DFT results

crystal & space group & case & method & result \\
\hline
VFeCoGa & F-43m & - & PBEsol & density of states within about 0.4 eV of the Fermi level 0.861 states/eV per atom; spin polarisation near the Fermi level 43.95 %; largest spin moment on one atom 0.564 μB \\
RuIr5 & Cmmm & - & HSE06 & density of states within about 0.4 eV of the Fermi level 0.665 states/eV per atom \\
A15 Ta$_3$Au & - & niobium replacing gold (Nb$_{Au}$), 25% Nb doping & HSE06 & density of states within about 0.4 eV of the Fermi level 0.597 states/eV per atom \\
rhombohedral Mg$_2$TiIn$_3$S$_8$ & R-3m & calcium replacing magnesium (Ca$_{Mg}$), 1-in-4 replacement & r2SCAN & density of states within about 0.4 eV of the Fermi level 0.173 states/eV per atom; spin polarisation near the Fermi level 90.20 %; net spin moment of the cell 1.995 μB; largest spin moment on one atom 0.814 μB \\
Nb2Mo6C3N5 & P3m1 & W substituting for Mo (site 2 of 6), 5.56% W & r2SCAN & density of states within about 0.4 eV of the Fermi level 0.322 states/eV per atom \\
hexagonal LaPt$_3$Al$_2$ & P6/mmm & - & r2SCAN & density of states within about 0.4 eV of the Fermi level 0.344 states/eV per atom \\
AuCuSn2 & R-3 & - & r2SCAN & density of states within about 0.4 eV of the Fermi level 0.325 states/eV per atom \\
Cu2GeTe3 & Cm & - & HSE06 & density of states within about 0.4 eV of the Fermi level 0.097 states/eV per atom \\